First-principles data

Formula; Symmetry; System; Functional; Remark; Formation energy E_f [eV]
ordered Ga0.125Al0.875P; P3m1; neutral Al on the Ga site, 64-atom supercell, referenced to the pure elements; MACE-MPA-0+D3(BJ) (machine-learned potential); -; -0.3
Ac2ZnMnO6; C2/m; neutral interstitial F, 30-atom supercell, referenced to the pure elements; r2SCAN+rVV10; doubtful: it includes the strain energy of another functional's geometry; 0.8
CsHPtF6; C2; neutral F self-interstitial, 36-atom supercell, referenced to the pure elements; GGA-PBEsol; -; -1.0
Ti5Te8; C2/m; neutral Ti vacancy (7-fold site), 26-atom host supercell, Te-rich regime; r2SCAN meta-GGA; -; -0.1
Ca2Pt2Pd2P3; I-4m2; neutral P vacancy (5-fold site), 36-atom supercell, referenced to the pure elements; PET-MAD-S 1.6 (machine-learned potential); -; 2.3
Mo2STe3; P-6m2; neutral S interstitial, 48-atom cell, from the pure elements; r2SCAN+rVV10; doubtful: the cells may differ in a second way, such as a distortion that only some of them made, so their differences needn't come from the stated change; 1.7
Sc9ZrAl2; P4/mmm; neutral Al-on-Sc antisite (site 1 of 4), 24-atom cell, from the pure elements; HSE06 hybrid DFT; doubtful: it includes the strain energy of another functional's geometry; -0.7
Hf3Ru4Fe; P4/mmm; neutral Fe vacancy, 32-atom supercell, referenced to the pure elements; GGA-PBEsol; -; 2.3